r²SCAN run on Hf1 Ru1 Si1 (space group Pnma, No. 62), (100) surface, thickness t = 6.4 Å finished: average DOS within approximately ±0.2 eV of the Fermi level = 0.795 states/eV per atom
HSEsol run on N2 Ti1 W1 (space group P3m1, No. 156), (11-20) surface, thickness t = 4.6 Å (remark: doubtful) finished: calculated band gap = 0.23 eV
rVV10 run on As1 Cl1 Se1 (space group P63mc, No. 186) finished: formation energy = -0.48 eV per atom
PBEsol run on MgZn4Se4Te (space group Cm), (010) surface, 6.1 Å film finished: calculated band gap = 1.97 eV
r²SCAN run on SrCa2LaIr (space group P4/mmm), neutral Ca vacancy (site 2 of 2), 30-atom cell, from the pure elements finished: formation enthalpy = 1.41 eV
r2SCAN+SOC run on Ba3 Ga2 Pd2 (space group Immm, No. 71), (100) surface, thickness t = 4.3 Å finished: average DOS within approximately ±0.2 eV of the Fermi level = 0.710 states/eV per atom
WC run on Cu1 Ni1 Sr2 (space group R3m, No. 160), (11-20) surface, thickness t = 4.2 Å finished: average DOS within approximately ±0.2 eV of the Fermi level = 0.755 states/eV per atom
OFR2 run on Al1 Cu1 Pt1 (space group F-43m, No. 216) finished: average DOS within approximately ±0.2 eV of the Fermi level = 0.358 states/eV per atom, mean magnitude of the group velocity on the Fermi surface = 8.625 10⁵ m/s